tetragonal Mo$_{2}$WNb in P4/mmm, neutral missing W atom, pure-element reservoirs, 32-atom supercell
functional: PET-OMAD-S (machine-learned potential)
defect formation energy: 4.07 eV

CuAl2-type Cr$_{2}$B, Cl dopant on a B site, Cl doping level: 25%
functional: PBEsol
density of states within about 0.4 eV of the Fermi level: 0.895 states/eV per atom

monoclinic ordered Hg$_{0.25}$Zn$_{0.75}$Te in Cm, (010) surface plane, film thickness 4.4 Å
functional: HSE06
theoretical band gap: 2.75 eV

Fe13Co3 in P4/mmm, neutral Fe-on-Co antisite (site 3 of 3), 32-atom cell
functional: BEEF-vdW
density of states within about 0.4 eV of the Fermi level: 0.744 states/eV per atom
spin polarisation near the Fermi level: -2.95 %
net spin moment of the cell: 75.62 μB
largest spin moment on one atom: 2.573 μB

Rb2K4SbBi in P-6m2, Ba substituting for Rb (next to 3 Bi and 6 K), 1 in 6
functional: r2SCAN
substitution energy: -0.49 eV

triclinic Ga$_{3}$ZnLa in P$\bar{1}$, neutral missing Ga atom (5-fold site), pure-element reservoirs, 30-atom supercell
functional: r2SCAN
defect formation energy: 0.92 eV

orthorhombic TaZrCrC$_{3}$ in Imm2, (010) surface plane, film thickness 6.7 Å
functional: PBEsol
net moment: 0.17 μB/atom

tetragonal Ga$_{4}$La$_{9}$ in I4/m, (001) surface plane, film thickness 7.6 Å
functional: HSE06
work function: 2.99 eV

MgPd4Sb in C2/m, neutral Sb-on-Pd antisite (next to 2 Mg, 7 Pd and 3 Sb), 36-atom cell, from the pure elements
functional: PET-OMat-S (machine-learned potential)
defect formation energy: 0.52 eV

orthorhombic LiNa$_{3}$Po$_{4}$Se$_{4}$S$_{4}$ in C222
functional: PET-MAD-S 1.6 (machine-learned potential)
volume: 25.0 Å³/atom

monoclinic Al$_{2}$La$_{8}$Ge in C2/m, (001) surface plane, film thickness 6.7 Å
functional: r2SCAN
mean distance to the nearest neighbour: 3.126 Å
distance between the film's outermost nuclei: 5.170 Å
shortest distance between two atoms: 3.071 Å

beta-MgMoO4 in C2/m, Te substituting for Mg (site 2 of 2), 1 in 8
functional: HSE06
lattice constant a: 10.66 Å
lattice constant b: 9.285 Å
lattice constant c: 7.036 Å
mean distance from the doped site to its 6 nearest neighbours: 2.382 Å
change in volume per atom: 3.563 %